Simulation summary

r2SCAN predicts that rhombohedral MgScAlO₄ (#160) has a net magnetic moment of 0.00 μB/atom.